Simulation summary

hexagonal NiSiZr (No. 189)
functional: SG4
remark: without LO-TO splitting
highest zone-center phonon: 429 cm-1